Simulation summary

Compound  Space group  System  Functional  Displacement of Li from the lattice site [Å]
bixbyite indium(III) oxide  Ia-3, No. 206  Li-for-In substitution (LiIn), In site of C2 symmetry, charge state +1, 1 unpaired electrons  DFT (r2SCAN)  0.42